Calculated properties

product-side complex on the gas-phase ligand-exchange pathway from ReF6 + Zn(C2H5)2 to Re(C2H5)F5 + Zn(C2H5)F, calculated as a doublet by ωB97X-D3(BJ) -> Zn–F separation for the bond created by the reaction 2.05 Å, Mayer bond order (MBO) of the Zn–F bond created during the reaction 0.29